DFT results

When YbRhCu in Imma is calculated with r2SCAN, the volume is 17 Å³ per atom.